With HSEsol, we obtain for Fe2AsPTe2 [P-1, no. 2] a transverse acoustic velocity v_T in polycrystalline form of 3.845 km s⁻¹ and an elastic Debye temperature θ_D of 495.4 K.
Calculations on Zr2AuGa [Cmmm, no. 65] with HSE06 yield a transverse acoustic velocity v_T in polycrystalline form of 2.306 km s⁻¹ and an elastic Debye temperature θ_D of 287.3 K.
With MACE-MPA-0+D3(BJ) (machine-learned potential), we obtain for Mg3Hf2TiIr3Ga3 [Imm2, no. 44] a transverse acoustic velocity v_T in polycrystalline form of 2.119 km s⁻¹ and an elastic Debye temperature θ_D of 285.1 K.
With PBEsol, we obtain for LuTaO4 [Cmc2_1, no. 36] a transverse acoustic velocity v_T in polycrystalline form of 2.720 km s⁻¹ and an elastic Debye temperature θ_D of 382.1 K.
Calculations on ordered In2SnSe0.5S0.5 [I-4, no. 82] with PBEsol yield a transverse acoustic velocity v_T in polycrystalline form of 1.727 km s⁻¹ and an elastic Debye temperature θ_D of 182.4 K.
With PBEsol, we obtain for GaScAl3N5 [P1] a transverse acoustic velocity v_T in polycrystalline form of 4.674 km s⁻¹ and an elastic Debye temperature θ_D of 691.7 K.
Calculations on Cd3HgZn2Te3Se3 [Cm, no. 8] with PET-OMat-S (machine-learned potential) yield a transverse acoustic velocity v_T in polycrystalline form of 1.695 km s⁻¹ and an elastic Debye temperature θ_D of 180.2 K.
With SevenNet-l3i5 (machine-learned potential), we obtain for Lu2ScS4 [Cm] a transverse acoustic velocity v_T in polycrystalline form of 2.395 km s⁻¹ and an elastic Debye temperature θ_D of 282.7 K.
With MACE-MPA-0 (machine-learned potential), we obtain for Bi2In2S3O3 [P1] a transverse acoustic velocity v_T in polycrystalline form of 1.841 km s⁻¹ and an elastic Debye temperature θ_D of 225.2 K.
Calculations on TaVGa2 [Amm2, no. 38] with PBEsol yield a transverse acoustic velocity v_T in polycrystalline form of 2.260 km s⁻¹ and an elastic Debye temperature θ_D of 306.4 K.
Calculations on ordered In0.5Al1.5NP [P3m1, no. 156] with HSE06 yield a transverse acoustic velocity v_T in polycrystalline form of 3.957 km s⁻¹ and an elastic Debye temperature θ_D of 516.9 K.
With PBEsol, we obtain for In3Ga2AlP6 [P3m1] a transverse acoustic velocity v_T in polycrystalline form of 3.000 km s⁻¹ and an elastic Debye temperature θ_D of 351.2 K.